DFT results

When intermetallic V2Cr3 (I4/mmm) ((110) plane strained biaxially by -0.5%) is calculated with PBEsol, the mean atomic volume is 11.7 A^3/atom.
We ran HSE06 on K3MgZnBiO6 (C2) and found that its mean atomic volume is 13.7 A^3/atom.
We ran PET-OMat-S (machine-learned potential) on Y2Sc2Se3S (Pm) (-2% biaxial strain in the (001) plane) and found that its mean atomic volume is 21.2 A^3/atom.
We ran WC on Ga3AlSb4 (gallium aluminum antimonide) (P-43m) (under 8 GPa) and found that its mean atomic volume is 25.6 A^3/atom.
We ran rVV10 on SbN2Se2 (C2/m) and found that its mean atomic volume is 26.0 A^3/atom.
We ran PET-OMat-S (machine-learned potential) on HfZr2VN4 (hafnium zirconium vanadium nitride) (P2/m) and found that its mean atomic volume is 11.3 A^3/atom.
We ran r2SCAN on InAlP2 (indium aluminum phosphide) (P-4m2) and found that its mean atomic volume is 23.0 A^3/atom.
We ran PET-MAD-S 1.6+D3(BJ) (machine-learned potential) on tristrontium aluminate (I4/mmm) and found that its mean atomic volume is 12.7 A^3/atom.
We ran PET-OMAD-S+D3(BJ) (machine-learned potential) on LiLaNCl (R3m) and found that its mean atomic volume is 19.1 A^3/atom.
When K3RbCdAs2 (potassium rubidium cadmium arsenide) (R3m) is calculated with SevenNet-0 (machine-learned potential), the mean atomic volume is 41.1 A^3/atom.
We ran PET-OMat-S (machine-learned potential) on Na2LiTaS4 (sodium lithium tantalum sulfide) (P-42m) and found that its mean atomic volume is 36.5 A^3/atom.
We ran PBEsol+U on NdNiSi3 (neodymium nickel silicide) (I4mm) and found that its mean atomic volume is 16.1 A^3/atom.
We ran PET-OMAD-S (machine-learned potential) on ScAl2N3 (scandium aluminum nitride) (I-4m2) (under 10 GPa) and found that its mean atomic volume is 11.1 A^3/atom.
When La2Co2SnSi (lanthanum cobalt tin silicide) (P4mm) is calculated with PBEsol (remark: doubtful: it relaxed to a cell whose proportions differ from the given one's by over 8%), the mean atomic volume is 20.9 A^3/atom.
We ran PET-OMat-S (machine-learned potential) on La2Pd2GeAs (P-6m2) (under 2 GPa) and found that its mean atomic volume is 22.4 A^3/atom.
We ran MACE-MPA-0 (machine-learned potential) on intermetallic CuAu3Ag8 (C2/m) and found that its mean atomic volume is 17.5 A^3/atom.